the reaction Ru(dmpd)2* + O* → Ru(dmpd)* + CH3C(CH2)CHC(CH3)CH2O* on Ru(0001) precovered with 5.0 O per nm² (1.59 nm² cell, dmpd: 2,4-dimethylpentadienyl) was studied in harmonic transition-state theory on r2SCAN+rVV10//rev-vdW-DF2 (remark: the same calculation in rev-vdW-DF2 missed its lab check on clean surfaces' barriers; the barrier may be far too high, as the path may not begin at the reactant's lowest pose; the path may rise further; only an estimate, as no saddle converged; may be too fast, as any rise to the separated fragments isn't counted), where its log10(k_f/s⁻¹) at 200 °C, per site at unit coverages equals 1.3, its log10(k_f/s⁻¹) at 300 °C, per site at unit coverages equals 3.6 and its log10(k_f/s⁻¹) at 400 °C, per site at unit coverages equals 5.3.